Compound & Space group & Theory & Remark & Result \\
\hline
HfCo6Ga6 & Immm & DFT-r2SCAN & - & volume dependence of the magnetic moment, ∂ln m/∂ln V 0.83; bulk modulus under hydrostatic loading 153 GPa \\
Ta2Co3Ga & P6_3/mmc & DFT-r2SCAN & - & absorptive part of the interband relative permittivity at 3 eV 16; absorptive part of the interband relative permittivity at 5 eV 9.4 \\
CoPt2Cu & R-3m & DFT-r2SCAN & metallic, and in good metals electrons carry most of the heat & Pugh ratio (K/G) 2.51; P-wave velocity VP 4.63 km s⁻¹; shear wave velocity 2.36 km s⁻¹; Debye sound velocity vD 2.65 km s⁻¹; Debye temperature TD 331 K; κ_min 0.92 W/(m·K) \\
MgV2O4 & I4_1/a & r2SCAN+U shifted to the HSE06 gap & - & index of refraction at 589 nm for light polarized perpendicular to the c-axis 2.13; index of refraction along c at a wavelength of 589 nm 2.28 \\
Hf2ZrZn & P4mm & DFT-r2SCAN & - & number of electrons in occupied 5d states per Hf atom 3.1; band center ε_5d − EF of occupied Hf states -1.64 eV; number of electrons in occupied 4d states per Zr atom 3.3; band center ε_4d − EF of occupied Zr states -1.49 eV; number of electrons in occupied 3d states per Zn atom 9.9; band center ε_3d − EF of occupied Zn states -7.35 eV \\
Co3IrSb12 & R-3 & DFT-HSE06 & - & calculated Eg^dir 0.53 eV; calculated Eg (with SOC) 0.52 eV; calculated min. direct gap (incl. SOC) 0.52 eV \\
La2ScSn & P4/mmm & DFT-r2SCAN & - & La 5d partial density of states at the Fermi level per eV per La atom 1.13; La 4f partial density of states at the Fermi level per eV per La atom 0.17; Sc 3d partial density of states at the Fermi level per eV per Sc atom 1.56; Sn 5s partial density of states at the Fermi level per eV per Sn atom 0.016; Sn 5p partial density of states at the Fermi level per eV per Sn atom 0.36 \\
YRhSn2 & Cmcm & DFT-r2SCAN & - & single-crystal elastic constant C44 29.0 GPa; single-crystal elastic constant C55 77.3 GPa; single-crystal elastic constant C66 33.8 GPa \\
YPt8 & I4/mmm & DFT-r2SCAN & - & absorptive part of the interband relative permittivity at 3 eV 14; absorptive part of the interband relative permittivity at 5 eV 7.1 \\
Nb3Ge & I-4 & DFT-r2SCAN & - & L* (CIELAB colour) 79; CIELAB red-green coordinate a* 1; b* 2; colour coordinate C* (CIELAB) 2 \\
NaAlP2S6 & Fdd2 & DFT-r2SCAN & - & zz component of the Na electric-field-gradient tensor in its principal axis system -0.41 ×10²¹ V/m²; Na quadrupolar asymmetry parameter ηQ 0.32; Na quadrupolar coupling constant CQ (absolute value) 1.02 MHz; highest Na NQR frequency 0.518 MHz; zz component of the Al electric-field-gradient tensor in its principal axis system -0.30 ×10²¹ V/m²; Al quadrupolar asymmetry parameter ηQ 0.60 \\
CaIrIn2Al2 & Pmma & DFT-r2SCAN & - & number of electrons in occupied 5d states per Ir atom 8.2; band center ε_5d − EF of occupied Ir states -3.18 eV; number of electrons in occupied 5s states per In atom 1.1; band center ε_5s − EF of occupied In states -5.76 eV; number of electrons in occupied 5p states per In atom 2.4; band center ε_5p − EF of occupied In states -2.78 eV \\
RuPtAl2 & P4/mmm & DFT-r2SCAN & - & mean atomic volume 13.7 A^3/atom \\
Ta2Fe & I4/mmm & DFT-r2SCAN & - & L* (CIELAB colour) 81; CIELAB red-green coordinate a* 3; b* 1; colour coordinate C* (CIELAB) 3 \\
La2I5 & P2_1/m & r2SCAN+rVV10 & - & elastic shear modulus 12.2 GPa; Young modulus 30.4 GPa; Poisson's ratio 0.24; mass per unit volume 5.41 g/cm^3; bulk modulus under hydrostatic loading 18.0 GPa; universal anisotropic index 0.93 \\
CdAu2F8 & P4/mcc & DFT-r2SCAN & - & number of electrons in occupied 4d states per Cd atom 9.9; occupied Cd 4d band centre relative to the VBM -5.50 eV; number of electrons in occupied 5d states per Au atom 8.6; occupied Au 5d band centre relative to the VBM -2.67 eV; number of electrons in occupied 2p states per F atom 5.6; occupied F 2p band centre relative to the VBM -2.93 eV \\
Y2RhPd & Fm-3m & DFT-r2SCAN & - & N(EF) 0.51 per eV per atom \\
CH6ClN2NaO2 & Pmn2_1 & r2SCAN+rVV10 & - & electron effective mass mn* (density of states) 0.58 m₀; effective DOS Nc (T = 300 K) 1.1e+19 cm⁻³; spacing of the two lowest CBs 0.30 eV; hole effective mass mh* 5.2 m₀; hole DOS mass mdh 9.1 m₀; effective density of states in the valence band at 300 K 6.9e+20 cm⁻³ \\
CaYP7O20 & C2/c & DFT-r2SCAN & - & energy offset between the first and second valence bands 0.00 eV \\
SrCa2MgF8 & P2/m & DFT-r2SCAN & - & single-crystal elastic constant C44 23.8 GPa; single-crystal elastic constant C55 24.0 GPa; single-crystal elastic constant C66 53.5 GPa; single-crystal elastic constant C15 7.0 GPa; single-crystal elastic constant C25 4.4 GPa; single-crystal elastic constant C35 -6.0 GPa \\
PaUO4 & I4_1/amd & r2SCAN+U & - & number of electrons in occupied 6d states per Pa atom 1.4; occupied Pa 6d band centre relative to the VBM -6.55 eV; number of electrons in occupied 5f states per Pa atom 1.6; occupied Pa 5f band centre relative to the VBM -3.99 eV; number of electrons in occupied 6d states per U atom 1.2; occupied U 6d band centre relative to the VBM -6.17 eV \\
Ti2TaZn & P4/mmm & DFT-r2SCAN & - & N(EF) 0.64 per eV per atom \\
K2MnCrCl6 & I4/m & r2SCAN+U+rVV10 & - & energy separation to the next valence band of the same spin 0.85 eV \\
BaFeRuAs2 & I-4m2 & DFT-r2SCAN & - & avg. Bader vol. (Ba) 26.3 Å³; avg. Bader vol. (Fe) 12.6 Å³; avg. Bader vol. (Ru) 19.1 Å³; avg. Bader vol. (As) 23.9 Å³ \\
LaNi6Cu6 & Immm & DFT-r2SCAN & - & smallest nickel–nickel separation d_min 2.36 Å; smallest copper–copper separation d_min 2.38 Å; nearest-neighbour Ni–Cu distance 2.40 Å; nearest-neighbour La–Cu distance 2.95 Å \\
Hg2MnTe3 & P3m1 & DFT-HSE06 & - & calculated Eg^dir 0.71 eV \\
HfZrCSe & P6_3mc & DFT-r2SCAN & - & N(EF) 0.16 per eV per atom \\
TaMo4 & I4/mmm & DFT-r2SCAN & - & smallest molybdenum–molybdenum separation d_min 2.71 Å; nearest-neighbour Ta–Mo distance 2.79 Å \\
La2Hf2O5S2 & I4/mmm & r2SCAN shifted to the HSE06 gap & - & index of refraction at 589 nm for light polarized perpendicular to the c-axis 2.26; index of refraction along c at a wavelength of 589 nm 2.23 \\
CaPdGaSn & R3m & DFT-r2SCAN & - & absorptive part of the interband relative permittivity at 0.5 eV 36; absorptive part of the interband relative permittivity at 0.75 eV 23; absorptive part of the interband relative permittivity at 1 eV 21; absorptive part of the interband relative permittivity at 1.25 eV 21; absorptive part of the interband relative permittivity at 1.5 eV 16; absorptive part of the interband relative permittivity at 2 eV 13 \\
Rb2UTaO6 & Fm-3m & r2SCAN+U & - & CBM effective mass 2.30 m₀ \\
Y6Rh2S & P21/c & DFT-r2SCAN & - & saturation magnetisation μ_0M_s 0.052 T; spin polarization at the Fermi level 5 % \\